First-principles data

We ran transition-state theory on HSE06-D3(BJ)//r2SCAN+rVV10 on the reaction C3H9OSi* + H* → C3H10OSi at a full inhibitor layer of (diethylamino)trimethylsilane (bound by SiMe3(NEt2) + H* → SiC3H9* + C4H11N; 2.7 per nm²) on amorphous Al2O3 with 7.2 OH per nm² (1.11 nm² cell) (remark: r2SCAN+rVV10 missed its lab check on layers' densities and losses; one patch of a glass that a learned potential made; the slab has a lower form) and found that its Arrhenius activation energy of the forward reaction (250 °C) is 0.39 eV, its log10 of the rate constant of the forward reaction in s⁻¹ (250 °C) is 9.3, its log10 of the reverse rate constant in s⁻¹ (250 °C) is 12.5, its Arrhenius activation energy of desorption of the gaseous product (250 °C) is 1.07 eV and its log10 of the rate constant of desorption of the gaseous product in s⁻¹ (250 °C) is 8.4.
We ran RPBE on rescaled r2SCAN geometries on a freestanding 0.95 nm (11-20) film of Ru (ruthenium metal) [P63/mmc, hexagonal] (thickness of 7 atomic planes) (remark: not checked against measurements) and found that its excess energy over the bulk crystal (0 K) is 0.572 eV/atom and its excess energy per nominal surface area (0 K) is 3.14 J/m².
When the etch step (*O)3Si(CH3) + HCl(g) → (*O)3SiCl + CH4(g) (HCl replacing CH3) on α-cristobalite SiO2(101) at a single-silanol coverage of 4.9 groups/nm² (1.63 nm² slab model) is calculated with HSE06-D3(BJ)//r2SCAN+rVV10 (remark: not checked against measurements), the adsorption energy before reaction (negative if bound) is -0.40 eV, the reaction energy (from the separated reactants to the separated products) is -0.85 eV, the reaction energy (from the separated reactants to the separated products, at the best site found) is -0.94 eV, the reaction energy (from the separated reactants to the adsorbed products, before desorption) is -1.00 eV and the desorption energy of the gaseous product is 0.15 eV.
We ran ωB97X-D3(BJ) on the gas-phase reaction Si(CH3)3(OCH3) + SiH(OSiH3)3 → SiH(CH3)3 + Si(OCH3)(OSiH3)3 (second reactant: a molecular model of a hydride; surface modeled: silica) and found that its Si-H distance (new bond in the first product) is 1.49 Å, its Si-H Mayer bond order (new bond in the first product) is 0.94, its Hirshfeld charge on the Si in the first product is 0.36 e, its Si-O distance (new bond in the second product) is 1.62 Å, its Si-O Mayer bond order (new bond in the second product) is 1.24 and its Hirshfeld charge on the Si at the reaction site in the second product is 0.60 e.
We ran r²SCAN on off-center H_Al in Al3Zr (zirconium trialuminide) [I4/mmm, tetragonal] (Al site (4c) in the ZrAl3-type structure) and found that its relaxation volume (200-site supercell) is -2.7 Å³, its distance from the defect atom to the nearest Al atom is 1.87 Å, its displacement of the H defect atom from the center of its site is 1.40 Å and its Bader charge of the H defect atom is -0.75 e.
When Ge+Ti co-substituted ZrO2 with the tetragonal P42/nmc structure (cation-site fractions: 3.12% Ge, 3.12% Ti) (cell and ions relaxed to zero stress, single Zr30GeTiO64 SQS cell) is calculated with r2SCAN+rVV10, the effective coordination number of Ge is 4.0, the mean bond length of Ge is 1.793 Å, the effective coordination number of Zr is 6.5, the mean bond length of Zr is 2.146 Å, the effective coordination number of Ti is 4.5 and the mean bond length of Ti is 1.914 Å.
We ran r2SCAN + spin-orbit coupling on LuPt2Si [Pnma] (r2SCAN structure, axes c < b < a) and found that its ballistic conductance per area (across the (111) plane) is 0.305 ×10¹⁵ S/m².
We ran rev-vdW-DF2 on the splitting of adsorbed HCN into adsorbed CH and one nitrogen adatom on the silicon-terminated (10-11) plane of hexagonal MoSi2 (remark: a much lower path may exist) and found that its C-N distance in the transition state (breaking bond) is 1.92 Å, its magnitude of the transition state's imaginary frequency (rigid slab) is 291 cm-1, its net Bader charge on the adsorbate in the transition state is -2.32 e and its zero-point correction to the forward barrier is -0.09 eV.
We ran r2SCAN+rVV10 on Al substituting for S in free-standing monolayer 2H-WS2 and found that its most stable charge with Fermi level in mid gap is 0.00 e.
We ran rev-vdW-DF2//r2SCAN+rVV10 on the reaction H(g) → H(surface) on Pd(111) + 15.3 H/nm² (adsorbed on the bare surface) (A = 0.79 nm² per surface cell) (remark: r2SCAN+rVV10 missed its lab check; its electronic state is in doubt; r2SCAN+rVV10's magnetism here may be an artefact) and found that its mean reaction energy (from zero up to this coverage) is -2.91 eV.
We ran r2SCAN+rVV10 on the reaction HfCp(NMe2)3 → Hf(NMe2)3* + C5H5* (HfCp(NMe2)3 = (cyclopentadienyl)tris(dimethylamido)hafnium) on bare W(110) (1.13 nm² cell) (remark: this method missed its lab check on barriers; a higher saddle may lie on the way; crowded by its periodic images; the saddle may be that of another motion) and found that its transition-state energy (relative to the separated reactants) is -2.76 eV.
When the etch step (*Ge)(*GeH)2GeH + HF(g) → (*Ge)(*GeH)2GeF + H2(g) (HF replacing H) on Ge(110) surface with each topmost Ge atom bonded to one H atom (1.36 nm² slab model) is calculated with transition-state theory on HSE06-D3(BJ)//r2SCAN+rVV10 with a CCSD(T) cluster correction (remark: r2SCAN+rVV10 missed its lab check on barriers), the log10 of the rate of crossing the barrier in s⁻¹ (from the gas at 1 Torr, per free site, 25 °C) is -24.7, the log10 of the rate of crossing the barrier in s⁻¹ (from the gas at 1 Torr, per free site, 250 °C) is -12.6 and the log10 of the rate of crossing the barrier in s⁻¹ (from the gas at 1 Torr, per free site, 600 °C) is -6.1.